First-principles data

crystal	symmetry	system	method	remark	result	experimental value
VPtGa	F-43m, #216	-	vdW-DF3-opt1	without LO-TO splitting	highest-frequency Γ mode without LO–TO splitting 227 cm-1	-
Co₂InGe₂	P-3m1, #164	-	BLYP	-	theoretical band gap 0.00 eV	-
Ba₄BiTaO₈	Cmmm, #65	-	GW (G0W0@r2SCAN)	-	theoretical minimum direct band gap 3.313 eV	-
Ta₃Nb₂Rh	P4/mmm, #123	-	SevenNet-l3i5 (machine-learned potential)	-	arithmetic mean of the Voigt and Reuss shear moduli 38.27 GPa; VRH-averaged elastic modulus E 108.2 GPa; C11 267.4 GPa; C12 192.6 GPa; C13 183.3 GPa; C33 241.6 GPa	-
Cu2STe	P-4m2	+2.4% biaxial strain in the (100) plane, other dimensions held	SCAN	-	DOS within ~0.2 eV of EF 0.639 states/eV per atom; ⟨vF⟩ 4.545 10⁵ m/s	-
2H-carborundum	-	+3% shear, axes [1-100] and [11-20]	r2SCAN	-	E_strained − E_unstrained 6.194 meV atom⁻¹; shear stress 6.398 GPa	-
2H-WTe2	P63/mmc	+1.6% biaxial strain in the (0001) plane	rVV10	-	E_strained − E_unstrained 5.758 meV atom⁻¹; mean in-plane normal stress in the tension-positive convention 2.118 GPa	-
LiSr₂AgO₄	P4/mmm, #123	uniaxial strain ε = +3% along [001]	HSEsol	-	theoretical band gap 2.42 eV	-
Ca₂ICl₃	Cm, #8	-	evGW@r2SCAN	-	theoretical minimum direct band gap 7.494 eV	-
Na₂ScSbS₄	P2/m, #10	-	r2SCAN	-	average electron effective mass 0.91 m₀	-
AgZn2AlSe4	I-42m	-	mBJ	-	direction-averaged hole mass mh (harmonic mean) 0.726 m₀	-
Hf₃Zr	Cmmm, #65	-	r2SCAN	-	DOS within ~0.2 eV of EF 1.387 states/eV per atom; ⟨vF⟩ 4.299 10⁵ m/s; polarization-averaged intraband plasma energy 5.877 eV; direction-averaged ρλ 7.026 10⁻¹⁶ Ω m²	-
CsK₃S₂	P-4m2, #115	-	PBEsol	-	C13 11.72 GPa; C33 33.29 GPa; C44 5.13 GPa; isotropic Poisson ratio (VRH) 0.329; aggregate compressional wave velocity VP 3.420 km/s; polycrystalline shear wave velocity 1.726 km/s	-
La₄Cu₃Zn	P4/mmm, #123	8 GPa	WC	-	DOS within ~0.2 eV of EF 1.058 states/eV per atom	-
silicon(IV) oxide	P2₁/c, #14	(100) biaxial strain, ε = -1.5%	r2SCAN	-	static dielectric constant 3.9	unstrained SiO2 (amorphous): static permittivity = 3.9 (298 K)
kotulskite (palladium monotelluride)	-	(0001) biaxial strain, ε = +1%	r2SCAN	-	frequency of the lowest Γ-point optical mode (negative values denote imaginary frequencies) 64.17 cm-1	-